First-principles data

At the DFT-r2SCAN level, C at the Mg position in Mg1 O1 (net charge +2, off-centre C in the optimised geometry) shows a distance from C to O (the 3 nearest O among the neighbors of C and of its starting site) of 1.30 Å, a stretching force constant between C and O (the 3 nearest O among the neighbors of C and of its starting site) of 32.5 eV/Å², a distance from C to O (the 4th to 6th nearest O among the neighbors of C and of its starting site) of 2.88 Å and a stretching force constant between C and O (the 4th to 6th nearest O among the neighbors of C and of its starting site) of -1.3 eV/Å².
At the DFT-r2SCAN level, C on O's site in β-Ga2O3 in C2/m (threefold (two tetrahedral Ga neighbors) O site, charge +4, C relaxed off the site, like an interstitial beside a vacancy) shows a distance from C to O (the nearest O among the neighbors of C and of its starting site) of 1.25 Å, a distance from C to O (the 2nd nearest O among the neighbors of C and of its starting site) of 1.36 Å, a distance from C to Ga (the nearest Ga among the neighbors of C and of its starting site) of 2.09 Å, a distance from C to Ga (the 2nd nearest Ga among the neighbors of C and of its starting site) of 2.61 Å and a distance from C to Ga (the 3rd nearest Ga among the neighbors of C and of its starting site) of 3.82 Å.
According to DFT-r2SCAN, C on Be's site in wurtzite BeO in P63mc (charge -4, C relaxed off the site, like an interstitial beside a vacancy) has a distance from C to O (the nearest O among the neighbors of C and of its starting site) of 1.46 Å, a stretching force constant between C and O (the nearest O among the neighbors of C and of its starting site) of 21.9 eV/Å², a distance from C to Be (the 2 nearest Be among the neighbors of C and of its starting site) of 1.65 Å, a stretching force constant between C and Be (the 2 nearest Be among the neighbors of C and of its starting site) of 13.7 eV/Å², a distance from C to Be (the 3rd nearest Be among the neighbors of C and of its starting site) of 1.69 Å and a stretching force constant between C and Be (the 3rd nearest Be among the neighbors of C and of its starting site) of 9.9 eV/Å².
At the DFT-PBEsol level, C at the Sn position in tetragonal rutile SnO2 (neutral, C relaxed off-center, resembling a vacancy-interstitial pair) shows a distance from C to O (the 2 nearest O among the neighbors of C and of its starting site) of 1.30 Å, a stretching force constant between C and O (the 2 nearest O among the neighbors of C and of its starting site) of 29.7 eV/Å², a distance from C to O (the 3rd nearest O among the neighbors of C and of its starting site) of 1.32 Å, a stretching force constant between C and O (the 3rd nearest O among the neighbors of C and of its starting site) of 26.1 eV/Å², a distance from C to O (the 4th to 5th nearest O among the neighbors of C and of its starting site) of 2.89 Å and a stretching force constant between C and O (the 4th to 5th nearest O among the neighbors of C and of its starting site) of -0.6 eV/Å².
According to DFT-HSE06, C on Hf's site in monoclinic HfO2 in P21/c (charge -4, C relaxed off the site, like an interstitial beside a vacancy) has a distance from C to O (the nearest O among the neighbors of C and of its starting site) of 1.44 Å, a stretching force constant between C and O (the nearest O among the neighbors of C and of its starting site) of 13.5 eV/Å², a distance from C to O (the 2nd nearest O among the neighbors of C and of its starting site) of 1.45 Å, a stretching force constant between C and O (the 2nd nearest O among the neighbors of C and of its starting site) of 12.4 eV/Å², a distance from C to Hf (the nearest Hf among the neighbors of C and of its starting site) of 2.20 Å and a stretching force constant between C and Hf (the nearest Hf among the neighbors of C and of its starting site) of 11.1 eV/Å².
According to DFT-HSE06, C at the Al position in α-Al2O3 (neutral charge state, spin S = 1/2, off-site relaxation of carbon) has a distance from C to O (the 3 nearest O among the neighbors of C and of its starting site) of 1.40 Å, a stretching force constant between C and O (the 3 nearest O among the neighbors of C and of its starting site) of 17.0 eV/Å², a distance from C to O (the 4th to 6th nearest O among the neighbors of C and of its starting site) of 2.62 Å and a stretching force constant between C and O (the 4th to 6th nearest O among the neighbors of C and of its starting site) of 0.1 eV/Å².